Simulation summary

Q: What does r²SCAN give for AuAgLa2O6 in P2/c?
A: The formation energy is -1.96 eV per atom.

Q: What does r2SCAN+rVV10 give for SrCsAsSe4 in Pnma?
A: The volume is 32.6 Å³ per atom.